Calculated properties

Formula, Space group, System, Theory, Remark, Result
aluminum nitride, -, "Y_{Al}–Ge_{Al} pair, charge 0, spin 1/2, about C1 symmetry, nucleus: N with 3 Al at 1.87 to 1.92 Å and 1 Ge at 1.95 Å, 1.95 Å from the atom with the most spin", r²SCAN on HSE06 geometries, this charge is never the stable one, e²Qq/h (¹⁴N) 1.63 MHz; Voronoi atomic spin population ρ 0.131 electrons
wurtzite GaN, P63mc, "F on N's site next to P on N's site, charge +1, spin 1/2, about C1 symmetry, nucleus: N with 4 Ga at 1.92 to 1.96 Å, 3.43 Å from the atom with the most spin, mean of 2 alike", r²SCAN on HSE06 geometries, "this charge is never the stable one; the sign means little, as η is near 1", e²Qq/h (¹⁴N) 0.33 MHz
magnesia, -, "v_{Mg}–N_{O} pair, charge -1, spin 1, about C2v symmetry, nucleus: N with 5 Mg at 2.19 to 2.24 Å, part of the defect and with the most spin", r²SCAN on HSE06 geometries, -, e²Qq/h (¹⁴N) -7.03 MHz; Voronoi atomic spin population ρ 1.569 electrons
zinc-blende boron nitride, -, "Hᵢ–Hᵢ pair, charge +1, spin 1/2, about C3v symmetry, nucleus: N with 4 B at 1.51 to 1.57 Å, 3.07 Å from the atom with the most spin, mean of 3 alike", HSE, "this charge is never the stable one; the sign means little, as η is near 1", e²Qq/h (¹⁴N) 0.11 MHz; quadrupolar asymmetry parameter ηQ 0.96
beta-Si3N4, P63/m, "Mg on Si's site next to interstitial O, charge -1, spin 1/2, about Cs symmetry, nucleus: N with 2 Si at 1.64 to 1.66 Å and 1 Mg at 1.92 Å, 2.75 Å from the atom with the most spin, mean of 2 alike", r²SCAN on HSE06 geometries, -, e²Qq/h (¹⁴N) 1.47 MHz; Voronoi atomic spin population ρ 0.031 electrons
HfSiO4, I41/amd, "N on O's site next to Si on Hf's site, charge -2, spin 1/2, about C1 symmetry, nucleus: N with 2 Si at 1.65 to 1.68 Å and 1 Hf at 2.15 Å, part of the defect, 1.68 Å from the atom with the most spin", PBEsol on HSE06 geometries, "the sign means little, as η is near 1", e²Qq/h (¹⁴N) -0.90 MHz
bixbyite In2O3, Ia-3, "Ga on In's site next to N on O's site, charge +3, spin 1, on the In site with 6 O at a mean 2.19 Å, about C1 symmetry, nucleus: N with 1 O at 1.25 Å and 1 Ga at 2.06 Å, part of the defect and with the most spin", r²SCAN on HSE06 geometries, the ground state is unsure, e²Qq/h (¹⁴N) 2.02 MHz; Voronoi atomic spin population ρ 1.135 electrons
Si2N2O, Cmc21, "Co on Si's site, charge -2, spin 3/2, about C1 symmetry, nucleus: N with 2 Si at 1.65 Å and 1 Co at 1.96 Å, 1.96 Å from the atom with the most spin, the higher in isotropic coupling's size of 2 such", r²SCAN on HSE06 geometries, -, e²Qq/h (¹⁴N) -1.15 MHz; Voronoi atomic spin population ρ 0.070 electrons